DFT results

Task: estimate the transition-state theory on r²SCAN+rVV10 result for AsH3 adsorbed on pristine Si0.5Ge0.5(100) with tilted dimers in a p(2×2) arrangement (1.22 nm² cell, gas at 10 Pa) (remark: not checked against measurements; one random arrangement of the alloy).
Answer: log10 of the fractional coverage of physisorbed or chemisorbed intact molecules in equilibrium with the gas at 250 °C, not counting reactions -2.8

Task: estimate the PBEsol at r²SCAN's lattice result for interstitial Si in α-quartz SiO2 [P3221] (charge +2, C1 symmetry, local vibrational mode: the highest of 3 found about its light atoms, mostly of atoms other than the defect's Si, in a phonon gap) (remark: its lab check passed, but had no case like this; further local modes may be missing).
Answer: ν_harm 995 1/cm

Task: estimate the optB88-vdW//r²SCAN+rVV10 result for the reaction ZnEt2 → ZnC2H5* + C2H5* (ZnEt2 = diethylzinc) on clean Mo(110) surface (1.12 nm² cell) (remark: not checked against measurements).
Answer: ΔEr for forming the adsorbed products from the non-interacting reactants -2.35 eV

Task: estimate the PW6B95-D3(BJ)//ωB97X-D3(BJ) result for the product complex of the gas-phase protolysis RhCp(CO)2 + HCl → RhCl(CO)2 + CpH (singlet) (remark: not checked against measurements).
Answer: enthalpy relative to the separated reactants at 298 K -11.9 kJ mol⁻¹

Task: estimate the ωB97X-D3(BJ) result for gaseous InMe⁻ (doublet, anion of: methylindium) (remark: more diffuse functions might bind the anion more).
Answer: In partial atomic charge (Hirshfeld) -0.56 e, net Hirshfeld charge on the Me ligand -0.43 e, Hirshfeld spin density on In 0.93 and Hirshfeld spin population on CH₃ 0.07

Q: What does RPBE//rev-vdW-DF2 give for the reaction Ru(EtCp)(dmpd)* → Ru(EtCp)* + dmpd* on Ru(0001) precovered with 5.0 O per nm² (1.59 nm² cell, dmpd: 2,4-dimethylpentadienyl) (remark: the barrier may be too high, as the path starts above the reactants' lowest state; the path may rise further; only an estimate, as no saddle converged)?
A: The transition-state energy relative to the gas-phase reactant is 3.20 eV.

Q: What does RPBE//r²SCAN+rVV10 give for the reaction Zr(acac)3* + F* + Hacac(g) → Zr(acac)4* + HF(g) at a top Zr atom (originally bonded to 6 F) on (-111) crystal plane of beta-phase ZrF4, as a surface (1.80 nm² cell) (remark: not checked against measurements; a state may be metastable)?
A: The ligand uptake energy (negative = exothermic) is 2.27 eV.

Task: estimate the HSE06 + Boltzmann transport with a constant relaxation time result for NaCl-type zirconium monoarsenide (r2SCAN structure) (remark: the same calculation in r2SCAN missed its lab check on Hall coefficients for a constant mean free path; the lattice has imaginary phonons at 295 K in one or more functionals).
Answer: initial slope dρ_H/dB of the ordinary Hall resistivity at 295 K (negative if electron-like) -1.91 ×10⁻¹⁰ m³/C

Q: What does r²SCAN+SOC + Boltzmann transport with a constant mean free path give for rock-salt HfN [Fm-3m] (r2SCAN structure) (remark: not checked against measurements)?
A: The [ρ(B) − ρ(0)]/ρ(0) (orbital, B ⊥ J, mean of three axes, Bλ = 100 T nm) is 0.36 %, the [ρ(B) − ρ(0)]/ρ(0) (orbital, B ⊥ J, mean of three axes, Bλ = 1000 T nm) is 7.8 %, the orbital Δρ/ρ (B ∥ I, three-axis average, Bℓ = 100 T nm) is 0.13 % and the orbital Δρ/ρ (B ∥ I, three-axis average, Bℓ = 1000 T nm) is 1.7 %.

Q: What does r2SCAN meta-GGA give for an O atom (bonded to 1 Ga and 3 Zn; 2.87 Å from the defect) at an O vacancy holding one H (charge -1; as H on metal; the missing O was bonded to 1 In and 3 Zn; nearest metals Zn at 1.6 Å, Zn at 1.8 Å, In at 2.0 Å, Zn at 2.1 Å and Zn at 3.5 Å) in amorphous In-Ga-Zn-O (In:Ga:Zn = 1:1:4) (remark: such values missed their lab check; a learned potential made the glass; it may ionize in a larger cell; metals trap two of the electrons, and in HSE06 such forms are almost never as stable as charge +1)?
A: The C_Q(¹⁷O) is -2.72 MHz and the asymmetry ηQ of the quadrupole coupling tensor is 0.21.

Q: What does r2SCAN meta-GGA give for a Zn atom (bonded to 4 O; 3.72 Å from the defect) at an O vacancy holding one H (charge +1; as H on metal; the missing O was bonded to 1 Ga and 2 Zn; nearest metals Ga at 1.5 Å, Zn at 2.0 Å, Zn at 2.6 Å, Ga at 2.9 Å and Ga at 2.9 Å) in amorphous InGaZnO4 quenched at 3 K/ps (remark: such values missed their lab check; a learned potential made the glass; includes a lasting rearrangement of the glass)?
A: The ⁶⁷Zn quadrupole coupling constant (C_Q) is 26.6 MHz and the asymmetry ηQ of the quadrupole coupling tensor is 0.52.

Task: estimate the r²SCAN+rVV10 result for the reaction MoOF4 → MoOF3* + F* on clean TiN(100) surface (1.16 nm² cell) (remark: this method missed its lab check on barriers).
Answer: ETS − EIS, with the adsorbed state as initial state (IS) 1.21 eV and TS energy relative to separated reactants -4.05 eV

Task: estimate the r²SCAN-D4//PBE0-D3(BJ) result for the gas-phase reaction BiEt3 → BiHEt2 + C2H4 (remark: not checked against measurements).
Answer: enthalpy of activation at 298 K (one step) 200.0 kJ mol⁻¹

Q: What does DD-r²SCAN give for the Cl_C defect in 4H-carborundum (on the hexagonal site of C, net spin 0 μB at charge +1 and 1 μB at charge 0) (remark: the spin is unsure; a lower electronic state was found; such values missed their lab check)?
A: The E(q = +1, Req of q = 0) − E(q = +1, Req of q = +1) is 0.78 eV, the SHR in charge state +1, from the geometry of charge state 0 is 14, the effective phonon energy at charge +1, +1/0 configuration coordinate is 53 meV, the E(q = 0, Req of q = +1) − E(q = 0, Req of q = 0) is 0.66 eV, the SHR in charge state 0, from the geometry of charge state +1 is 12 and the effective phonon energy at charge 0, +1/0 configuration coordinate is 50 meV.

Task: estimate the HSE06 on r²SCAN geometries result for an In atom (bonded to 4 O; to 5 O without the defect; 3.89 Å from the defect) at an O vacancy holding one H (charge -1; as H on metal; the missing O was bonded to 1 In and 2 Ga; nearest metals In at 1.5 Å, Ga at 1.7 Å, Ga at 2.7 Å, Ga at 3.5 Å and In at 3.7 Å) in amorphous In-Ga mixed oxide with a molar In-to-Ga ratio of 1:1 (remark: such values missed their lab check, which had only other elements; a learned potential made the glass; metals trap two of the electrons, and in HSE06 such forms are almost never as stable as charge +1).
Answer: ¹¹⁵In nuclear quadrupole coupling constant (C_Q) 279 MHz

Task: estimate the rev-vdW-DF2 result for an ordered monolayer of the carboxylic acid C13H26O2 (R-COOH → RCOO* + H*, R = dodecyl, H* on a surface anion) on adsorbate-free monoclinic HfO2(-111) surface (2.29 molecules per nm², 1 per cell) (remark: this kind of calculation missed its lab check; such changes were mostly too negative).
Answer: coating-induced vacuum level shift without band bending -1.47 eV

Task: estimate the r2SCAN meta-GGA result for an extra Zn atom in amorphous sp²-bonded BN (charge 0, mean over cells' lowest sites) (remark: not checked against measurements; the glass is a bond-switching model; the glass settled further in some cells).
Answer: formation energy in the Zn-rich limit (bulk Zn reference) -0.08 eV and solution energy relative to an isolated Zn atom -1.56 eV

Q: What does binary-encounter-Bethe (BEB) theory on Hartree-Fock orbitals with an ωB97M-V threshold give for gaseous SnMe (name: methyltin) (remark: not checked against measurements)?
A: The ⟨σ_ion v⟩ for Maxwellian electrons at kT_e = 2 eV is 1.4e-15 m³/s, the ⟨σ_ion v⟩ for Maxwellian electrons at kT_e = 3 eV is 6.1e-15 m³/s, the ⟨σ_ion v⟩ for Maxwellian electrons at kT_e = 5 eV is 2.4e-14 m³/s and the ⟨σ_ion v⟩ for Maxwellian electrons at kT_e = 10 eV is 8.6e-14 m³/s.

Task: estimate the RPBE on r²SCAN geometries result for Ge on Ti's site at the stacking fault on (001) in TiSi2 [Fddd] (with a shift of 1/4[110], axes b < a < c) (remark: not checked against measurements).
Answer: E_seg at the site nearest the fault plane, negative for binding -0.233 eV and minimum segregation energy among sites near the fault, negative if attractive -0.244 eV

Task: estimate the ωB97M-V/C-PCM//B3LYP-D4 result for the aqueous cleavage of the Hf-O bond of Hf(OH)3-OHf(OH)3 (a cluster model of HfO2) by oxalic acid (3 further explicit waters, etchant at 1 mol/L, a path on which the metal first binds the new group) (remark: this method missed its lab check; includes the metal's uptake of water; the metal may hold too few waters; forms with a further bridge, which can be much lower, were left out).
Answer: ΔG of the reactant complex vs. separated reactants (25 °C) -118.1 kJ mol⁻¹, Gibbs free energy change at 25 °C from the separated reactants to transition state 1 (Hf-O bond-forming step) -124.9 kJ mol⁻¹, free energy of intermediate 1 (bond not yet cleaved, new ligand other than water bound to the metal) at 25 °C with respect to the separated reactants -156.0 kJ mol⁻¹, free energy of the second transition state (formation of the Hf–O bond) relative to the isolated reactants at 25 °C -113.9 kJ mol⁻¹, ΔG of the second intermediate vs. separated reactants (bond intact, new ligand other than H2O on the metal, 25 °C) -177.5 kJ mol⁻¹ and free energy of the product complex with respect to the isolated reactants at 25 °C -160.1 kJ mol⁻¹

Q: What does r²SCAN+rVV10 with PBEsol's Born charges and ε∞ give for anatase TiO2 with 1 Be for Ti and 2 interstitial H in 8 formula units (lowest arrangement found, stress-free, space group P1, the ideal anatase cell's axes a ≤ b, single domain at 0 K and fixed strain) (remark: this method missed its lab check)?
A: The dielectric constant along b between fields of ±1 MV/cm is 44.9, the polarization change ΔP along b under a field of 1 MV/cm applied in the stiffer sense is 3.82 μC/cm2, the energy storage density at 1 MV/cm along b, in the stiffer direction is 1.90 J/cm³, the P(1 MV/cm) − P(0) along the softer sense of b is 3.95 μC/cm2 and the energy storage density at 1 MV/cm along b, in the softer direction is 1.97 J/cm³.

Q: What does ωB97M-V/C-PCM//B3LYP-D4 with no outer waters and a literature proton hydration energy give for the aqueous half-reaction [Cu(NH3)2(H2O)4]²⁺ + e⁻ ⇌ [Cu(NH3)2]⁺ + 4 H2O (remark: the same calculation in ωB97M-V/SMD missed its lab check)?
A: The standard reduction potential E° versus the standard hydrogen electrode is 0.92 V.

Task: estimate the r2SCAN meta-GGA result for an O atom (neighbours Zn at 1.94 Å (which has 3 O), In at 2.13 Å (4 O), In at 2.16 Å (5 O), In at 2.37 Å (5 O); 2.38 Å from the defect) at an O vacancy holding one H (charge +1; as H on metal; the missing O was bonded to 3 In and 1 Zn; nearest metals Zn at 1.8 Å, In at 2.2 Å, In at 2.4 Å, In at 2.6 Å and In at 3.2 Å) in amorphous In-Ga-Zn-O (In:Ga:Zn = 2:1:2) (remark: such values missed their lab check; a learned potential made the glass; the sign means little, as η is near 1).
Answer: C_Q(¹⁷O) 1.54 MHz and asymmetry ηQ of the quadrupole coupling tensor 0.85

Q: What does r2SCAN meta-GGA give for Al2O3 [R-3c] (corundum-type structure, in shear on (0001) along [-1100], other stresses relaxed)?
A: The d(Al–O) of the most stretched bond at shear strain γ = 17.5% is 2.270 Å.